Computed values

| Formula | Case | Theory | Remark | Result |
|---|---|---|---|---|
| a-InGaZnO (In:Ga:Zn = 1:4:1) | O atom (bonded to 3 Ga; to 4 Ga without the defect; 3.37 Å from the defect) at an O vacancy holding one H (charge -1; as H on metal; the missing O was bonded to 2 Ga and 1 Zn; nearest metals Ga at 1.3 Å, Ga at 1.7 Å, Zn at 2.1 Å, Ga at 3.0 Å and Ga at 3.5 Å) | LAK on r2SCAN geometries | such values missed their lab check; a learned potential made the glass; metals trap two of the electrons, and in HSE06 such forms are almost never as stable as charge +1 | ¹⁷O QCC (C_Q) 5.28 MHz |
| amorphous In-Ga-Zn oxide (In:Ga:Zn = 3:2:1) | O atom (bonded to 1 In and 2 Ga; 2.69 Å from the defect) at interstitial H (charge +1; as a hydroxyl; nearest metals Ga at 2.3 Å, Zn at 2.5 Å, Ga at 2.7 Å, In at 2.7 Å and Ga at 3.0 Å) | r2SCAN meta-GGA | such values missed their lab check; a learned potential made the glass | ¹⁷O QCC (C_Q) 5.68 MHz; quadrupole asymmetry parameter η 0.60 |
| a-InGaZnO (In:Ga:Zn = 3:1:1) | O atom (bonded to 2 In, 1 Ga and 1 Zn at 1.91 to 2.29 Å), defect-free, quenched sample 7 | r2SCAN with semicore states | such values missed their lab check; a learned potential made the glass | ¹⁷O QCC (C_Q) 3.38 MHz |
| amorphous Ga-Zn oxide (Ga:Zn = 5:1) | O atom (bonded to 2 Ga and 1 Zn; 3.74 Å from the defect) at an O vacancy holding one H (charge -1; as H on metal; the missing O was bonded to 3 Ga; nearest metals Ga at 1.9 Å, Ga at 2.0 Å, Ga at 2.5 Å, Ga at 2.9 Å and Zn at 3.0 Å) | LAK on r2SCAN geometries | such values missed their lab check; a learned potential made the glass; metals trap two of the electrons; includes a lasting rearrangement of the glass | ¹⁷O QCC (C_Q) 4.29 MHz |
| amorphous In-Zn oxide (In:Zn = 1:2) | O atom (bonded to 1 In and 3 Zn; 3.31 Å from the defect) at an O vacancy holding one H (charge +1; as H on metal; the missing O was bonded to 2 In and 2 Zn; nearest metals Zn at 2.0 Å, In at 2.1 Å, Zn at 2.1 Å, In at 2.5 Å and Zn at 2.9 Å) | HSE06 on r2SCAN geometries | such values missed their lab check; a learned potential made the glass | ¹⁷O QCC (C_Q) -1.78 MHz |
| amorphous In-Zn-O with In:Zn = 1:3 | O atom (bonded to 4 Zn at 1.93 to 2.03 Å), defect-free, quenched sample 6 | r2SCAN with semicore states | such values missed their lab check; a learned potential made the glass | ¹⁷O QCC (C_Q) -1.97 MHz |
| amorphous In-Zn oxide (In:Zn = 1:5) | O atom (bonded to 2 In and 2 Zn; 3.80 Å from the defect) at an O vacancy holding one H (charge +1; as H on metal; the missing O was bonded to 4 Zn; nearest metals Zn at 1.9 Å, Zn at 2.0 Å, Zn at 2.1 Å, Zn at 3.1 Å and Zn at 3.1 Å) | r2SCAN meta-GGA | such values missed their lab check; a learned potential made the glass | ¹⁷O QCC (C_Q) -3.10 MHz; quadrupole asymmetry parameter η 0.30 |
| a-InGaZnO (In:Ga:Zn = 1:1:2) | O atom (bonded to 2 In and 2 Zn; 3.09 Å from the defect) at an O vacancy holding one H (charge -1; as H on metal; the missing O was bonded to 1 In and 3 Zn; nearest metals Zn at 1.7 Å, In at 1.8 Å, Zn at 2.2 Å, Zn at 2.5 Å and Zn at 3.5 Å) | HSE06 on r2SCAN geometries | such values missed their lab check; a learned potential made the glass; it may ionize in a larger cell; metals trap two of the electrons, and in HSE06 such forms are almost never as stable as charge +1 | ¹⁷O QCC (C_Q) -2.93 MHz |
| amorphous In-Ga-Zn oxide (In:Ga:Zn = 3:1:2) | O atom (bonded to 2 In, 1 Ga and 1 Zn; to 1 In, 1 Ga and 1 Zn without the defect; 2.54 Å from the defect) at an O vacancy holding two H (charge 0; as two H on metals; the missing O was bonded to 1 In and 2 Zn; nearest metals Zn at 2.0 Å, In at 2.0 Å, Zn at 2.3 Å, In at 3.2 Å and Ga at 3.5 Å) | LAK on r2SCAN geometries | such values missed their lab check; a learned potential made the glass | ¹⁷O QCC (C_Q) 3.46 MHz |
| amorphous In-Ga oxide (In:Ga = 2:1) | O atom (bonded to 3 In and 1 Ga; 3.79 Å from the defect) at interstitial H (charge -1; as a hydroxyl; nearest metals In at 2.5 Å, In at 2.7 Å, In at 2.7 Å, In at 2.7 Å and In at 2.8 Å) | r2SCAN meta-GGA | such values missed their lab check; a learned potential made the glass; metals trap two of the electrons, and in HSE06 such forms are almost never as stable as charge +1; includes a lasting rearrangement of the glass | ¹⁷O QCC (C_Q) -2.52 MHz; quadrupole asymmetry parameter η 0.81 |
| amorphous In-Ga oxide (In:Ga = 1:1) | O atom (bonded to 2 In and 1 Ga; to 3 In and 1 Ga without the defect; 2.53 Å from the defect) at an O vacancy holding one H (charge +1; as H on metal; the missing O was bonded to 3 In and 1 Ga; nearest metals In at 2.5 Å, In at 2.5 Å, In at 2.7 Å, Ga at 2.7 Å and In at 3.0 Å) | r2SCAN meta-GGA | such values missed their lab check; a learned potential made the glass; includes a lasting rearrangement of the glass | ¹⁷O QCC (C_Q) 3.61 MHz; quadrupole asymmetry parameter η 0.29 |
| a-InGaZnO (In:Ga:Zn = 2:1:3) | O atom (bonded to 2 Ga and 2 Zn at 1.90 to 2.03 Å), defect-free, quenched sample 7 | r2SCAN with semicore states | such values missed their lab check; a learned potential made the glass | ¹⁷O QCC (C_Q) -1.10 MHz |
| amorphous In-Ga oxide (In:Ga = 1:2) | O atom (bonded to 1 In and 2 Ga; 3.32 Å from the defect) at an O vacancy (charge 0; the missing O was bonded to 1 In and 2 Ga; nearest metals Ga at 1.6 Å, In at 1.7 Å, Ga at 1.9 Å, Ga at 3.0 Å and Ga at 3.4 Å) | r2SCAN meta-GGA | such values missed their lab check; a learned potential made the glass | ¹⁷O QCC (C_Q) 5.34 MHz; quadrupole asymmetry parameter η 0.06 |
| a-InGaZnO (In:Ga:Zn = 4:1:1) | O atom (bonded to 4 In; 3.62 Å from the defect) at an O vacancy (charge 0; the missing O was bonded to 4 In; nearest metals In at 2.0 Å, In at 2.1 Å, In at 2.5 Å, In at 2.7 Å and Ga at 3.4 Å) | r2SCAN meta-GGA | such values missed their lab check; a learned potential made the glass | ¹⁷O QCC (C_Q) 2.28 MHz; quadrupole asymmetry parameter η 0.81 |
| amorphous Ga-Zn-O with Ga:Zn = 1:5 | O atom (bonded to 1 Ga and 3 Zn; to 1 Ga and 2 Zn without the defect; 3.03 Å from the defect) at an O vacancy with one H 2.5 Å away (charge -1; as H on metal; the missing O was bonded to 1 Ga and 3 Zn; the metals nearest to the vacant site are Ga at 1.6 Å, Zn at 1.6 Å, Zn at 1.7 Å, Zn at 2.5 Å and Ga at 3.2 Å) | r2SCAN meta-GGA | such values missed their lab check; a learned potential made the glass; metals trap two of the electrons, and in HSE06 such forms are almost never as stable as charge +1 | ¹⁷O QCC (C_Q) 3.11 MHz; quadrupole asymmetry parameter η 0.80 |
| amorphous In-Zn oxide (In:Zn = 5:1) | O atom (bonded to 3 In and 1 Zn at 2.11 to 2.19 Å), defect-free, quenched sample 3 | LAK on r2SCAN geometries | such values missed their lab check; a learned potential made the glass | ¹⁷O QCC (C_Q) -0.96 MHz |
| amorphous In-Ga-O with In:Ga = 1:5 | O atom (bonded to 3 Ga at 1.81 to 1.91 Å), defect-free, quenched sample 6 | LAK on r2SCAN geometries | such values missed their lab check; a learned potential made the glass | ¹⁷O QCC (C_Q) 4.54 MHz |
| amorphous Ga-Zn-O with Ga:Zn = 2:1 | O atom (bonded to 2 Ga and 1 Zn; 3.08 Å from the defect) at an O vacancy (charge 0; the missing O was bonded to 3 Ga; nearest metals Ga at 1.4 Å, Ga at 1.9 Å, Ga at 2.7 Å, Zn at 3.2 Å and Ga at 3.5 Å) | HSE06 on r2SCAN geometries | such values missed their lab check; a learned potential made the glass | ¹⁷O QCC (C_Q) 5.23 MHz |
| amorphous InGaZnO4 | O atom (bonded to 3 In and 1 Zn; 3.20 Å from the defect) at an O vacancy with one H 4.2 Å away (charge -1; as H on metal; the missing O was bonded to 2 In, 1 Ga and 1 Zn; the metals nearest to the vacant site are In at 1.6 Å, In at 2.0 Å, Zn at 2.2 Å, Ga at 3.3 Å and Ga at 3.4 Å) | HSE06 on r2SCAN geometries | such values missed their lab check; a learned potential made the glass; metals trap two of the electrons, and in HSE06 such forms are almost never as stable as charge +1 | ¹⁷O QCC (C_Q) 1.49 MHz |
| amorphous In-Ga-Zn oxide (In:Ga:Zn = 5:1:6) | O atom (bonded to 2 In, 1 Ga and 1 Zn; 2.54 Å from the defect) at an O vacancy holding one H (charge +1; as H on metal; the missing O was bonded to 3 In and 1 Ga; nearest metals Ga at 1.7 Å, In at 2.4 Å, In at 2.4 Å, In at 2.8 Å and Zn at 3.5 Å) | LAK on r2SCAN geometries | such values missed their lab check; a learned potential made the glass | ¹⁷O QCC (C_Q) 2.68 MHz |
| a-InGaZnO (In:Ga:Zn = 2:1:2) | O atom (bonded to 1 In, 1 Ga and 1 Zn; 2.71 Å from the defect) at interstitial H (charge +1; as a hydroxyl; nearest metals Zn at 2.3 Å, Ga at 2.5 Å, Zn at 2.5 Å, In at 2.7 Å and Ga at 2.9 Å) | LAK on r2SCAN geometries | such values missed their lab check; a learned potential made the glass | ¹⁷O QCC (C_Q) 4.26 MHz |
| amorphous Ga-Zn-O with Ga:Zn = 1:1 | O atom (bonded to 1 Ga and 3 Zn at 1.90 to 2.08 Å), defect-free, quenched sample 4 | LAK on r2SCAN geometries | such values missed their lab check; a learned potential made the glass | ¹⁷O QCC (C_Q) 1.64 MHz |
| a-InGaZnO (In:Ga:Zn = 5:1:3) | O atom (bonded to 3 In and 1 Zn; 2.88 Å from the defect) at an O vacancy (charge 0; the missing O was bonded to 1 In, 1 Ga and 1 Zn; nearest metals Ga at 1.4 Å, Zn at 1.6 Å, In at 2.1 Å, Zn at 3.3 Å and Zn at 3.4 Å) | LAK on r2SCAN geometries | such values missed their lab check; a learned potential made the glass | ¹⁷O QCC (C_Q) 1.91 MHz |
| amorphous In-Ga-O with In:Ga = 3:1 | O atom (bonded to 4 In; 2.74 Å from the defect) at an O vacancy (charge +2; the missing O was bonded to 3 In; nearest metals In at 2.5 Å, In at 2.6 Å, In at 2.9 Å, Ga at 3.1 Å and In at 3.2 Å) | LAK on r2SCAN geometries | such values missed their lab check; a learned potential made the glass; includes a lasting rearrangement of the glass | ¹⁷O QCC (C_Q) -3.00 MHz |